| compound | space group | case | theory | remark | result |
|---|---|---|---|---|---|
| orthorhombic Ga₂TaSbO₈ | Cmmm | Vac_{Ga} (q = 0) center, 24 atoms per supercell, pure elements as reference | MACE-MPA-0 (machine-learned potential) | - | E_f 9.64 eV |
| trigonal Mg₃Pd₄Al₂ | P3̄m1 | (101̄1) slab, 10.3 Å slab | r2SCAN | - | E_surf 1.57 J/m2 |
| tetragonal BaIn₃Bi | I4mm | - | PET-OMAD-S (machine-learned potential) | - | c11 19.04 GPa; c12 39.98 GPa; c13 32.13 GPa; c33 39.50 GPa; c44 -2.63 GPa |
| orthorhombic Rh₃Al | Pmmn | - | PBEsol | - | mean density of states in a window of roughly ±0.4 eV centred on EF 0.993 states/eV per atom |
| orthorhombic copper indium ditelluride (CuInTe₂) | Pmn2₁ | Cu_{Te} (q = 0) center (next to 3 Cu and 1 In), 32 atoms per supercell, pure elements as reference | optPBE-vdW | doubtful: it includes the strain energy of another functional's geometry | E_f 1.49 eV |
| Ac2SnAt2 | - | As substituting for Sn in a sheet, 1 in 7 | optB86b-vdW | doubtful | work function Φ 4.10 eV |
| hexagonal nickel monogermanide (NiGe) | P6/mmm | (101̄0) slab, 10.0 Å slab | PET-OMat-S (machine-learned potential) | - | E_surf 1.30 J/m2 |
| tetragonal Ca₂LaIn₉ | P4/mmm | Cd_{In} center (site 4 of 4), 1 out of 18 | r2SCAN | - | substitution energy 0.22 eV |
| MoWRh4 | P-1 | - | r2SCAN | - | formation enthalpy -0.25 eV per atom |
| Li₂TlAsI₆ | - | (112̄0) thin film, ~11 Å thick, indexed on the ordered crystal's axes, outermost I replaced by Cl | HSE06 | doubtful: a label or description may not fit the structure that was computed | calculated electronic band gap 2.46 eV |
| tetragonal MgPd₅Te | P4/mmm | Pd_{Te} (q = 0) center, 28 atoms per supercell | r²SCAN+SOC | - | mean density of states in a window of roughly ±0.4 eV centred on EF 0.595 states/eV per atom |
| trigonal RbCdIrCl₆ | P312 | - | OFR2 | doubtful | effective mass of electrons 4.66 m₀ |
| Rb₂AuCuTe₂ | - | (100) thin film, ~8 Å thick, indexed on the ordered crystal's axes, outermost Rb replaced by Tl | PBEsol | - | mean nearest-neighbour distance 2.738 Å; height difference Δz between the highest and lowest atoms 4.298 Å; nearest-neighbor distance between a substituted site and the rest of the film 3.248 Å |
| MAX-phase V₂GaC | - | (101̄0) slab, 10.0 Å slab | PBEsol | - | E_surf 3.24 J/m2 |
| orthorhombic Si₃Ge₅ | Amm2 | - | PBE0 | doubtful: it includes the strain energy of another functional's geometry | enthalpy of mixing ΔH_mix with respect to pure I4/mmm silicon and I4/mmm germanium 33.50 meV/atom |
| monoclinic As₂Te₅ | C2/m | Teᵢ (q = 0) center, 35 atoms per supercell | HSE06+D3(BJ) | - | mean density of states in a window of roughly ±0.4 eV centred on EF 0.190 states/eV per atom |
| hexagonal Mg₃Y₂Cu | P6₃/mmc | (101̄0) slab, 10.2 Å slab | r²SCAN+SOC | doubtful: it includes the strain energy of another functional's geometry | E_surf 0.96 J/m2 |
| orthorhombic Cu₂In | Cmcm | Cu_{In} (q = 0) center, 36-site supercell, μ_Cu at the Cu-rich limit | MACE-MPA-0 (machine-learned potential) | - | E_f 0.17 eV |
| orthorhombic YCoAl₂ | Cmcm | (001) slab, 14.0 Å slab | SOGGA | - | work function Φ 3.98 eV |
| orthorhombic Ti₂TaMoPt₄Al₈ | Fmm2 | - | r2SCAN | - | cell volume per atom 15.5 A^3/atom |
| monoclinic TaMo₃Ge₄Si₄ | Pm | - | PBEsol | - | mean density of states in a window of roughly ±0.4 eV centred on EF 0.210 states/eV per atom; G_VRH 136.4 GPa; VRH Young's modulus 328.5 GPa; VRH Poisson's ratio 0.204 |
| tetragonal SrAgCuSi₂ | I4̄m2 | - | r2SCAN | - | cell length a 4.288 Å; unit-cell edge length c 10.20 Å |
| orthorhombic Sr₅BiAs₂ | Fmmm | Sb_{As} center, 1 out of 8 | PBEsol | - | substitution energy 0.43 eV |
| tetragonal Ag₅Cu₄ | I4/mmm | (101) slab, 11.3 Å slab | BEEF-vdW | doubtful: it includes the strain energy of another functional's geometry | E_surf 1.00 J/m2 |
| Sr2Au3Zn4Sn | P-4m2 | Ba substituting for Sr, 25% Ba | r2SCAN | - | cell length a 4.469 Å; unit-cell edge length c 11.04 Å; average of the 16 shortest interatomic distances from the doping site 3.522 Å; relative change in volume per atom 1.670 % |
| monoclinic Pt₄CuGa | C2/m | (100) slab, 16.5 Å slab | PBEsol | - | mean density of states in a window of roughly ±0.2 eV centred on EF 0.659 states/eV per atom |
| orthorhombic yttrium nickelate perovskite | - | Pd_{Y} center, 1 out of 8 | vdW-DF2 | - | total spin magnetic moment of the cell 6.873 Bohr magnetons |
| PdAu8Zn6 | R-3 | - | PBEsol | without LO-TO splitting | highest optical phonon frequency at Γ 199 cm^-1 |
| ScAuAgGa | F-43m | - | HSE06 | doubtful: it includes the strain energy of another functional's geometry | formation enthalpy -0.51 eV per atom |
| monoclinic InHf₂Zr₃N₄ | C2/m | - | BEEF-vdW | - | cell volume per atom 14.8 A^3/atom |
| Au3CuSn4 | P-3m1 | neutral Au vacancy (site 2 of 4), 48-atom cell | HSE06 | - | mean density of states in a window of roughly ±0.4 eV centred on EF 0.314 states/eV per atom |
| orthorhombic Sc₅Co₂Te | Fmmm | vanadium substitutional on scandium (4-fold site), 1 out of 20 | PET-MAD-S 1.6 (machine-learned potential) | - | substitution energy 0.25 eV |